Computed values

crystal; space group; system; experiment; functional; remark; ε(0)
BaSrTi2O6; Cm; +1.5% biaxial strain in the (001) plane; unstrained Ba0.5Sr0.5TiO3 (alloy, Pm-3m): static permittivity = 1164 (ceramic, 298 K); PBEsol; doubtful; 79.8
ordered Hf0.5Ti0.5O2; #11; -; Hf0.5Ti0.5O2 (phase not stated): static permittivity = 34.6 (ceramic, furnace-cooled (low) form); PBEsol; -; 10.6
BC2N; #17; -; -; PBE; -; 6.7
LiCaN; Pnma; +1% biaxial strain in the (001) plane; -; PBEsol; -; 13.2
InGaAl2N4; #8; +2.4% axial strain in the [010] direction; -; PBEsol; -; 10.3
YScIn2N4; #166; -4.5% axial strain in the [11-20] direction; -; PBEsol; -; 48.7
2H-WSe2; P63/mmc; +3% biaxial strain in the (0001) plane; unstrained WSe2 (P63/mmc): static permittivity = 9 (along c); PBE+D3(BJ); doubtful; 13.6
Mg6S5Se; #156; -; -; PBEsol; -; 6.8
KBBF (KBe2BO3F2); -; (0001) in-plane biaxial strain of -0.75%; -; PBE; -; 5.6
ordered Mg0.75Zn0.25S; #12; -; -; PBEsol; -; 22.1
Mg4ZrN4; #215; (001) in-plane biaxial strain of +0.5%; -; PBE; -; 12.4
TiGeO4; #30; -; -; PBE; -; 28.2
CaCl2-type calcium bromide; #58; -1% axial strain in the [010] direction; -; PBEsol; -; 7.6
ordered Cd0.8Zn0.2Se; #44; -; -; PBE; doubtful; 11.9
double perovskite Cs2NaInF6; -; -; -; PBEsol; -; 7.7
bismuth chloride (BiCl3); #162; -; -; PBE+D3(BJ); -; 11.2
Al3P2As; #44; -2.25% [001] uniaxial strain, lateral dimensions fixed; -; PBEsol; -; 10.7
CaCrO4; I41/amd; -0.75% biaxial strain in the (001) plane; -; PBE; -; 8.9
BP; F-43m; on the lattice of BAs; unstrained BP (cubic, F-43m): static permittivity = 11 (298 K); PBE; -; 9.4
zabuyelite (lithium carbonate); #15; (100) in-plane biaxial strain of -1.5%; unstrained Li2CO3 (C2/c): static permittivity = 4.9 (291 K, at 0.2 MHz); PBE; -; 5.4
Cd2GeSiO6; #146; +1.6% axial strain in the [0001] direction; -; PBEsol; -; 13.7
SiO2; I41/amd; +3% biaxial strain in the (100) plane; unstrained SiO2 (amorphous, vitreous silica): static permittivity = 3.8 (293 K); PBEsol; -; 10.3
indium fluoride (InF3); #221; -; -; PBE; -; 5.9
3R-MoSSe; R3m; -; -; PBE+D3(BJ); -; 14.4
layered hexagonal aluminum nitride; #194; +1.5% (10-10) biaxial strain, out-of-plane dimension fixed; unstrained AlN (wurtzite, P63mc): static permittivity = 8.5 (approximate); PBE; doubtful; 104.3
matlockite (PbFCl); -; (001) in-plane biaxial strain of -3%; -; PBE; -; 35.8
ordered Sn0.5Ge0.5O2; #113; -; -; PBEsol; doubtful; 14.5
strontium metaantimonate (SrSb2O6); #162; lattice parameters set to CaSb2O6 values; -; PBEsol; -; 8.7
rutile magnesium fluoride; #136; -; static permittivity = 5.5; PBE; -; 5.4
BaCd2P2; #164; -2.4% (0001) biaxial strain, out-of-plane dimension fixed; -; PBE; doubtful; 21.7
hafnium silicate (HfSiO4); #65; lattice parameters set to TiSiO4 values; unstrained HfSiO4 (amorphous): static permittivity = 15; PBEsol; -; 16.6
β-lithium phosphate; #31; (100) in-plane biaxial strain of +1.5%; -; PBE; -; 5.9